Calculated properties

[r²SCAN+rVV10] clean Ge(001)-2×1, reaction SiH3CH3(g) → SiH2CH3* + H* (dissociative adsorption; SiH2CH3 goes to the Ge atom and H to the B atom) at the two atoms of one dimer (bare Ge and bare B), 2.56 nm² cell (remark: the saddle covers only a later part of the step; the saddle may be that of another motion): ZPE correction to the activation barrier, measured from the start of the path = -0.01 eV, ZPE correction to the transition state energy, referenced to the separated reactants = 0.04 eV
[r²SCAN on r²SCAN+rVV10 geometries] bare TiN(100), adsorbed atomic H, coverage 0.86 per nm²: work function Φ of the adsorbate/substrate system = 3.21 eV
[PBEsol ΔSCF on r²SCAN+rVV10 geometries] surface-hydroxylated m-ZrO2(-111) (4.5 OH_br/nm²), surface O atom (bonded to H and Zr, and to Mo of the adsorbate; 0.8 Å above the adsorbate-free surface's top heavy atom) beside intact adsorbed MoO2Cl2, coverage 0.75 per nm² (remark: its lab check passed, but had no case like this; a bond of the surface opens): binding energy Eb of the oxygen 1s level with respect to the vacuum level of the surface without adsorbates (calibrated to one measured line) = 536.19 eV, O 1s core-level shift with respect to the substrate line = 1.36 eV
[DFT (r2SCAN)] a-InGaZnO4, Ga atom (with a share of the trapped electrons; neighbours O at 1.92, 1.93, 1.95 and 2.02 Å; nearest metal Zn at 3.07 Å; 1.85 Å from the defect) at an O vacancy (charge 0; the missing O was bonded to 3 In and 1 Ga; nearest metals Ga at 1.8 Å, In at 2.0 Å, In at 2.3 Å, In at 2.6 Å and Ga at 3.6 Å) (remark: such values missed their lab check; a learned potential made the glass; it may ionize in a larger cell; the sign means little, as η is near 1): NQCC C_Q for Ga-71 = 14.2 MHz, EFG asymmetry parameter η = 0.90
[ωB97M-V//ωB97X-D3(BJ)] gas-phase dissociative electron attachment e⁻ + pyrrolidine → NC4H8⁻ + H (remark: not checked against measurements): thermodynamic threshold energy at 0 K = 3.33 eV
[PBEsol+SOC + Landauer transport] B at the Σ3(111)[1-10] coherent twin boundary in fcc Ir, interstitial, 1.3 solute atoms per nm² (remark: the same calculation in r2SCAN missed its lab check on pure metals' clean boundaries; the solute hardly binds there; the solute's site lies off the boundary plane; may not be converged): excess specific resistance relative to the clean boundary = 0.032 fΩ m², RA = 0.169 fΩ m², 1 − T̄ (T̄ = mean electron transmission probability) = 23.5 %, Landauer–Büttiker conductance per unit area = 1.388 ×10¹⁵ S/m²
[PBE0-D3(BJ)//ωB97X-D3(BJ)] reaction Mo(SiH3)F5(g) + e⁻ → MoF5(g) + SiH3⁻(g) (remark: not checked against measurements): thermodynamic threshold energy at 0 K = -0.42 eV
[DFT (r2SCAN)] amorphous In-Ga-Zn oxide (In:Ga:Zn = 1:1:2), O vacancy (charge +1; the missing O was bonded to 2 Ga and 1 Zn; nearest metals Ga at 1.6 Å, Ga at 2.0 Å, Zn at 2.3 Å, Zn at 3.5 Å and Ga at 3.6 Å) (remark: not checked against measurements; a learned potential made the glass; this form is never the stable one in HSE06): standard deviation σ of the entire In, Ga and H hyperfine pattern in ESR = 71.1 mT, square root of the second central moment of the full EPR spectrum due to In, Ga and H hyperfine interactions without the nucleus contributing most = 9.0 mT, participation ratio (PR) of the spin density as a fraction of a roughly 160-atom cell = 0.048
[PBEsol ΔSCF on r²SCAN+rVV10 geometries] amorphous HfO2 with 6.7 OH groups/nm², Hf atom (bonded to 3 N and 5 C, and to O of the surface) of intact adsorbed HfCp(NMe2)3, coverage 0.84 per nm² (remark: not checked against measurements; one small patch, and a learned potential made the glass; at best metastable, as a reacted form is lower; a bond of the surface opens; less sure for a transition metal in a compound): shift in Hf 4f7/2 binding energy from that of Hf bound to 3 N and 5 C in tris(dimethylamido)cyclopentadienylhafnium vapour = 0.08 eV
[LDA on r²SCAN geometries] yttrium [No. 194], extrinsic stacking fault (ESF) on (0001) (remark: not checked against measurements): planar fault energy = 47.5 mJ/m²
[RPBE//rev-vdW-DF2] the reaction Sc(CH3CH(CH2)CH3)I2* → ScI2* + CH3CH(CH2)CH3* on Al/Sc-terminated Al3Sc(111) (remark: the saddle is mainly another motion than the bond's breaking): forward activation barrier from the adsorbed reactant = 0.81 eV
[DFT (PBEsol)] wurtzite AlN co-doped with Zn (25% of cation sites) and Si (25% of cation sites), stress-free, one quasi-random Al24Zn12Si12N48 cell, single domain (remark: not checked against measurements): piezoelectric coefficient e33 = 1.15 C/m², piezoelectric coefficient e31 = -0.50 C/m², piezoelectric coefficient e15 = -0.33 C/m², effective e31 of a clamped film = -0.82 C/m²
[r²SCAN-D4//ωB97X-D3(BJ)] gas-phase DEA reaction POF2 + e⁻ → POF + F⁻ (remark: not checked against measurements): thermodynamic threshold energy at 0 K = 0.24 eV
[r²SCAN-D4/SMD//B3LYP-D4] aq. reaction producing NH3 + InBr(OH)2(H2O) from HBr + In(OH)2(NH2)(H2O), undissociated molecules at 1 mol/L in pure water, no explicit solvent (remark: checked against only a few measurements): ΔG of reaction (25 °C) = -69.3 kJ/mol
[DFT (r2SCAN)] calcium-doped ZrO2, antipolar orthorhombic phase (Pbca), 3.12% of cation sites doped, 1.56% of oxygen sites vacant as compensation, clamped to the polar phase's (111) plane at +3% biaxial strain, in its own lowest orientation, one quasi-random Zr31CaO63 cell (remark: not checked against measurements): ΔE vs. polar Pca21 film = 11.6 meV per formula unit
[HSE06 band edges on the r²SCAN+rVV10 line-up] a shorted capacitor of tetragonal (P4mm) PbTiO3 (001) between Pt(001) electrodes, 9 cation planes thick, ending in PbO, fcc Pt strained to fit the film, abrupt single-domain model (remark: this method missed its lab check; the film is so thin that its interfaces distort its middle): n-type Schottky barrier with polarisation pointing away from the interface = 1.72 eV, conduction-band offset from the electrode Fermi level (P toward the interface) = 1.46 eV, EF − EV at the interface that the polarisation points away from = 1.19 eV, Schottky barrier for holes ΦBp (P toward the contact) = 1.46 eV
[hybrid DFT (HSE06)] zinc-blende AlAs [F-43m], interstitial P, with the pure elements as reservoirs (remark: a lower state may be missing; not checked against measurements): defect formation energy at mid-gap = 3.23 eV, most stable charge state with the Fermi level at midgap = -1 e, defect formation energy at the valence band maximum (q = -1) = 4.27 eV
[hybrid DFT (HSE06)] N vacancy near the SiO2/polar-GaN interfaces, 5.9 Å into the GaN from interface 2, the N face, (000-1), of GaN against SiO2, at a site bonded to 4 Ga (remark: one site in one model; not converged with the cell's size; an unsure charge correction; this method missed its lab check; includes rebonding): total mass-weighted displacement, +3/+1 = 10.8 amu^½ Å
[optB88-vdW//PBE0-D3(BJ)] the gas-phase reaction ZnCl2 → ZnCl + Cl: ΔH_rxn at 298 K = 407.3 kJ/mol
[DFT (r2SCAN)] N vacancy with added 2 F near the interface of Al2O3 on GaN(0001), 1.5 Å into the GaN from interface 1, the Ga face, (0001), of GaN against Al2O3 (remark: one site in one model; the defect moves or rebonds away from this site; includes a wider rearrangement of the stack; not checked against measurements): passivation energy referenced to molecular F2 (negative = exothermic, EF at mid-gap of GaN) = -7.14 eV, passivation reaction energy (negative if exothermic) from 2 HF, releasing H2 (Fermi level at mid-gap of GaN) = -1.50 eV
[r²SCAN with HSE06 band edges] ferroelectric LiNbO3 [R3c], Ga on Li's site (remark: a further charge may be stable): most positive stable charge state = 2 e, lowest thermodynamically stable charge state = 1 e
[r²SCAN-D4//ωB97X-D3(BJ)] gaseous MnBr(CO)2, name: bromodicarbonylmanganese (remark: not checked against measurements; a ground state's spin is unsure): electron affinity (adiabatic) = 2.10 eV, VDE of the anion = 2.49 eV
[r²SCAN on HSE06 geometries] diamond cubic Si [Fd-3m], Sb on Si's site next to interstitial Si, charge 0, spin 1/2, about Cs symmetry, nucleus: Si with 4 Si at 2.32 to 2.37 Å, 5.08 Å from the atom with the most spin, mean of 2 alike (remark: the isotropic part lacks core polarization): isotropic ²⁹Si hyperfine parameter A_iso = -45.5 MHz, anisotropic part b of the silicon-29 hyperfine interaction (where A∥ = a + 2b) = -3.46 MHz
[DFT (r2SCAN)] amorphous oxide with a metal composition of In:Ga:Zn = 3:1:1, O atom (bonded to 4 In at 2.13 to 2.35 Å), defect-free, quenched sample 3 (remark: such values missed their lab check; a learned potential made the glass): nuclear quadrupole coupling constant C_Q of ¹⁷O = 1.12 MHz, EFG asymmetry parameter η = 0.89